Relaxed structures from a DFT study of Cd on In's site next to N on P's site in InP (F-43m)

They can include metastable forms, forms that only their symmetry keeps from distorting, and reference structures, such as a clean host or a free molecule. Many lattices were held, and may come from another functional. Learned potentials proposed many of the starting structures, and made any amorphous part.

A supercell with the defect (1 Cd, 31 In, 1 N and 31 P atoms, charge -1), relaxed in r2SCAN:
64
Lattice="0 0 11.8134 0 11.8135 0 -11.8135 0 0" pbc="T T T"
In -5.883 0.027 0.006
In -0.002 0.002 0
In -5.903 5.906 0
In -8.898 8.822 0.031
In -2.785 3.125 0.198
Cd -0.197 5.715 0.193
P -10.397 1.539 1.478
P -4.386 1.522 1.477
P -7.395 4.43 1.477
N -1.545 4.36 1.546
P -10.394 7.329 1.461
P -4.368 7.322 1.484
P -7.379 10.339 1.477
P -1.476 10.326 1.481
In -0.2 3.122 2.783
In -2.785 5.708 2.781
In -8.894 0.031 2.939
In -2.953 0.004 2.948
In -5.908 2.959 2.948
In -8.886 5.937 2.937
In -11.788 8.839 2.941
In -5.88 8.83 2.942
P -7.388 1.48 4.428
P -1.479 1.521 4.387
P -10.398 4.429 4.366
P -4.386 4.43 4.385
P -1.479 7.321 4.366
P -7.379 7.378 4.431
P -10.341 10.343 4.432
P -4.424 10.33 4.428
In -5.908 0 5.907
In -0.015 0.025 5.882
In -8.894 2.969 5.875
In -2.954 2.96 5.904
In -5.883 5.901 5.88
In -0.005 5.907 5.9
In -2.94 8.829 5.876
In -8.867 8.858 5.909
P -10.341 1.476 7.377
P -4.424 1.478 7.391
P -7.379 4.429 7.381
P -1.476 4.427 7.395
P -10.34 7.376 7.393
P -4.425 7.375 7.379
P -7.382 10.333 7.388
P -1.475 10.335 7.384
In -8.867 -0.001 8.862
In -2.939 0.03 8.892
In -11.788 2.966 8.882
In -5.88 2.964 8.891
In -8.898 5.876 8.897
In -2.94 5.933 8.884
In -0.031 8.821 8.898
In -5.902 8.857 8.864
P -7.379 1.476 10.342
P -7.389 7.379 10.341
P -10.338 10.326 10.342
P -4.424 10.341 10.346
P -1.477 1.539 10.4
P -10.395 4.445 10.391
P -4.368 4.422 10.398
P -1.458 7.324 10.397
In -8.886 2.97 11.784
In -2.94 8.836 11.789

A supercell with the defect (1 Cd, 31 In, 1 N and 31 P atoms, charge -1), relaxed in HSE06:
64
Lattice="0 0 11.8134 0 11.8135 0 -11.8135 0 0" pbc="T T T"
In -5.883 0.026 0.008
In -0.002 0.002 0
In -5.902 5.906 0
In -8.896 8.823 0.031
In -2.783 3.123 0.202
Cd -0.195 5.714 0.192
P -10.399 1.54 1.478
P -4.388 1.523 1.479
P -7.396 4.431 1.476
N -1.548 4.357 1.549
P -10.389 7.334 1.465
P -4.367 7.321 1.484
P -7.379 10.339 1.478
P -1.477 10.326 1.48
In -0.205 3.122 2.783
In -2.784 5.704 2.782
In -8.894 0.03 2.938
In -2.954 0.004 2.948
In -5.913 2.958 2.949
In -8.886 5.936 2.938
In -11.787 8.84 2.941
In -5.879 8.828 2.943
P -7.391 1.479 4.428
P -1.482 1.52 4.388
P -10.399 4.428 4.365
P -4.388 4.429 4.384
P -1.479 7.321 4.366
P -7.379 7.378 4.432
P -10.341 10.344 4.431
P -4.425 10.33 4.428
In -5.908 0 5.907
In -0.014 0.025 5.882
In -8.895 2.969 5.876
In -2.955 2.96 5.903
In -5.883 5.9 5.88
In -0.005 5.906 5.899
In -2.94 8.828 5.877
In -8.867 8.858 5.909
P -10.341 1.476 7.377
P -4.425 1.479 7.391
P -7.379 4.429 7.381
P -1.476 4.427 7.394
P -10.34 7.376 7.392
P -4.425 7.375 7.379
P -7.383 10.334 7.387
P -1.476 10.336 7.384
In -8.866 0 8.864
In -2.939 0.031 8.892
In -11.788 2.966 8.881
In -5.878 2.965 8.892
In -8.896 5.877 8.896
In -2.939 5.932 8.884
In -0.03 8.822 8.898
In -5.902 8.858 8.864
P -7.377 1.476 10.343
P -7.388 7.38 10.34
P -10.338 10.327 10.342
P -4.424 10.343 10.345
P -1.477 1.539 10.4
P -10.389 4.442 10.386
P -4.366 4.423 10.399
P -1.461 7.329 10.391
In -8.885 2.968 11.785
In -2.94 8.835 11.788

A supercell with the defect (1 Cd, 31 In, 1 N and 31 P atoms, charge -1), relaxed in PBEsol:
64
Lattice="0 0 11.8134 0 11.8135 0 -11.8135 0 0" pbc="T T T"
In -5.882 0.026 0.005
In -0.003 0.001 0.001
In -5.903 5.906 0
In -8.898 8.822 0.032
In -2.783 3.125 0.201
Cd -0.2 5.71 0.196
P -10.399 1.542 1.475
P -4.386 1.523 1.478
P -7.398 4.431 1.476
N -1.539 4.367 1.54
P -10.404 7.322 1.452
P -4.367 7.321 1.484
P -7.38 10.339 1.476
P -1.475 10.323 1.48
In -0.201 3.125 2.781
In -2.784 5.706 2.781
In -8.895 0.031 2.936
In -2.953 0.003 2.947
In -5.911 2.958 2.948
In -8.888 5.939 2.935
In -11.785 8.836 2.94
In -5.88 8.829 2.943
P -7.39 1.479 4.428
P -1.479 1.522 4.385
P -10.4 4.432 4.365
P -4.386 4.429 4.384
P -1.479 7.321 4.365
P -7.38 7.378 4.431
P -10.341 10.342 4.431
P -4.424 10.33 4.428
In -5.909 0 5.907
In -0.014 0.025 5.881
In -8.895 2.971 5.875
In -2.954 2.959 5.903
In -5.882 5.902 5.88
In -0.007 5.906 5.902
In -2.94 8.829 5.876
In -8.867 8.858 5.91
P -10.341 1.477 7.377
P -4.424 1.478 7.39
P -7.38 4.431 7.382
P -1.476 4.426 7.397
P -10.341 7.376 7.393
P -4.422 7.374 7.381
P -7.382 10.333 7.389
P -1.475 10.335 7.385
In -8.867 0 8.863
In -2.938 0.032 8.892
In -11.786 2.967 8.884
In -5.879 2.965 8.891
In -8.899 5.876 8.898
In -2.937 5.933 8.887
In -0.031 8.82 8.899
In -5.9 8.857 8.865
P -7.379 1.477 10.343
P -7.39 7.379 10.341
P -10.339 10.326 10.343
P -4.421 10.34 10.346
P -1.476 1.54 10.401
P -4.366 4.422 10.399
P -10.404 4.454 10.398
P -1.447 7.315 10.404
In -8.887 2.972 11.781
In -2.937 8.832 11.787

A supercell with the defect (1 Cd, 31 In, 1 N and 31 P atoms, charge -1), relaxed in RPBE:
64
Lattice="0 0 11.8134 0 11.8135 0 -11.8135 0 0" pbc="T T T"
In -5.883 0.025 0.006
In -0.002 0.002 0
In -5.903 5.907 0
In -8.898 8.823 0.031
In -2.79 3.117 0.196
Cd -0.195 5.713 0.193
P -10.397 1.54 1.478
P -4.39 1.521 1.476
P -7.398 4.431 1.476
N -1.541 4.36 1.546
P -10.399 7.327 1.453
P -4.366 7.322 1.486
P -7.379 10.338 1.476
P -1.476 10.324 1.48
In -0.195 3.115 2.791
In -2.79 5.71 2.788
In -8.894 0.031 2.933
In -2.955 0.003 2.946
In -5.914 2.958 2.949
In -8.887 5.941 2.936
In -11.786 8.838 2.941
In -5.879 8.829 2.94
P -7.392 1.478 4.428
P -1.48 1.518 4.388
P -10.398 4.43 4.366
P -4.39 4.43 4.386
P -1.481 7.322 4.367
P -7.379 7.379 4.431
P -10.34 10.344 4.431
P -4.425 10.33 4.428
In -5.909 0.001 5.906
In -0.016 0.024 5.882
In -8.895 2.974 5.874
In -2.956 2.96 5.903
In -5.884 5.901 5.881
In -0.007 5.907 5.904
In -2.938 8.83 5.875
In -8.867 8.86 5.909
P -10.341 1.477 7.375
P -4.424 1.477 7.39
P -7.379 4.43 7.381
P -1.477 4.426 7.396
P -10.339 7.377 7.393
P -4.423 7.375 7.38
P -7.381 10.334 7.389
P -1.475 10.335 7.385
In -8.866 0.004 8.862
In -2.937 0.031 8.892
In -11.787 2.965 8.882
In -5.877 2.967 8.89
In -8.897 5.874 8.896
In -2.938 5.934 8.886
In -0.03 8.822 8.898
In -5.901 8.857 8.864
P -7.377 1.478 10.342
P -7.389 7.38 10.34
P -10.337 10.328 10.341
P -4.422 10.34 10.346
P -1.479 1.539 10.4
P -4.366 4.421 10.398
P -10.399 4.453 10.393
P -1.447 7.319 10.401
In -8.886 2.972 11.78
In -2.937 8.833 11.787
